{"formula": "P at a Sc site of the [1-10] Σ3 (112) symmetric tilt grain boundary in ordered L1_2 Al3Sc", "case": "substituting for Sc 2.1 Å from the boundary plane, one solute atom per 1.64 nm²", "xc": "r2SCAN", "remark": "not checked against measurements; the solute relaxes over 1 Å off that site", "segregation energy from a substitutional site in bulk Al3Sc (negative if bound) [eV]": -0.50}